Formula; Space group; Case; Method; Remark; Substitution energy [eV]
CaCuO₂; No. 123; Sn at the Cu position, 1 in 8; HSE06; doubtful: it includes the strain energy of another functional's geometry; -0.62
Ag₅Se₄; No. 87; Cu at the Ag position (6-fold site), 1 in 15; r2SCAN; -; -0.18
ordered Hg₀.₅Zn₀.₅Se; No. 122; Ga at the Zn position, 1 in 8; PET-MAD-S 1.6 (machine-learned potential); -; 0.24
Ti₃AlC; No. 221; Bi at the Al position, 1 in 8; PBEsol; -; 0.79
Mg₁₂PtIn₃; No. 123; Sn at the In position (site 2 of 2), 1 in 6; HSE06; doubtful: it includes the strain energy of another functional's geometry; -0.17
Rb₂TaSCl₅; No. 107; N at the S position, 1 in 4; PBEsol; -; 2.96
Nb₂Mo₂C₃; No. 12; Hf at the Nb position, 1 in 8; HSE06; -; -0.81
Pt₂Ga₂Al; No. 164; Sn at the Ga position, 1 in 18; PET-OMat-S (machine-learned potential); -; 0.59
Cd3Hg4Te7; Cm; Ag substituting for Hg (site 2 of 4), 1 in 8; LDA; doubtful: it includes the strain energy of another functional's geometry; 0.80
rhombohedral Cs₄PbBr₆; -; Cu at the Pb position, 1 in 4; optPBE-vdW; doubtful: it includes the strain energy of another functional's geometry; 2.58
AlB2-type TaB₂; No. 191; Hf at the Ta position, 1 in 8; r2SCAN; doubtful; -1.19
Ta₃WS₇Se; No. 8; Cl at the S position (site 2 of 7), 1 in 21; HSE06+D3(BJ); -; -0.54
RhSbSe; P213; Ge substituting for Sb, 1 in 16; TPSS; doubtful: it includes the strain energy of another functional's geometry; 0.81
KRhTe₂; No. 166; Pt at the Rh position, 1 in 7; PBEsol; -; 0.56
2H-AgAlO₂; -; S at the O position, 1 in 16; LDA; doubtful: it includes the strain energy of another functional's geometry; 4.33
WCo₃Ni₄; No. 139; Mn at the Co position (next to 4 Co and 8 Ni), 1 in 12; MACE-MPA-0 (machine-learned potential); -; -0.32
FrYO₂; No. 194; S at the O position, 1 in 16; r2SCAN; doubtful; 1.88
ZrSe₂; No. 194; Sb at the Se position (site 2 of 2), 1 in 24; rVV10; -; 1.89
ordered Mg₀.₅Zn₁.₅SnO₄; No. 12; N at the O position (next to 1 Mg, 2 Sn and 1 Zn), 1 in 16; PBEsol+D3; doubtful: it includes the strain energy of another functional's geometry; 4.57
ordered Mg₀.₅Zn₀.₅S; No. 115; Cl at the S position, under +1.5% of biaxial strain in the (001) plane, 1 in 16; HSE06; doubtful: it includes the strain energy of another functional's geometry; 1.96
La4AgZn3; P4/mmm; Sc substituting for La (next to 4 Ag, 6 La and 4 Zn), 1 in 16; r2SCAN+SOC; doubtful: it includes the strain energy of another functional's geometry; 0.08
MnFe; No. 187; Cr at the Fe position, 1 in 18; r2SCAN+rVV10; -; 0.05
In₂Ga₅P₂As₅; No. 1; Ge at the In position (next to 4 As), 1 in 4; PBEsol; doubtful; 0.90
ZrReSe₄; -; Bi at the Re position in a sheet, 1 in 6; HSE06; doubtful: it includes the strain energy of another functional's geometry; 0.23